DFT results

| compound | case | method | remark | result |
|---|---|---|---|---|
| Si-transfer step from adsorbed SiSiSi to the Ru(0001) surface, SiSiSi* → Si2* + Si* | - | optB88-vdW//rev-vdW-DF2 | not checked against measurements; an adsorbate's atoms are at most weakly bonded to each other | reaction energy with each species adsorbed separately -0.08 eV |
| Rh ad-cluster of 4 atoms on Pt(111) | most stable structure located, not reacted with the substrate | r2SCAN+rVV10 | this method missed its lab check; includes a change of the slab's own moment; the program warned about an electronic state | average adatom–adatom binding energy per atom of the cluster, isolated-adatom reference (positive = attractive) 0.62 eV; adatom detachment energy (one atom, final state an isolated adatom) 0.82 eV; energy per metal atom referenced to the bulk phase of the metal 1.01 eV; average binding energy per atom of the supported cluster, free-atom reference (positive = bound) 4.78 eV; energy cost of dividing into two surface-bound clusters with 2 and 2 atoms 1.05 eV |